DFT results

When CuZn2FeTe4 (I-42m, tetragonal) is calculated with HSE06, the calculated band gap is 0.79 eV.
When Ti4CoIr (P4/mmm, tetragonal) is calculated with r2SCAN, the energy of formation is -0.46 eV/atom.
When FeNi7 (Fm-3m, cubic) is calculated with r2SCAN, the magnetisation μ0M in r2SCAN is 1.09 T.
We ran PBEsol on β-Cr2N (P-31m) and found that its net moment is 0.00 μB/atom.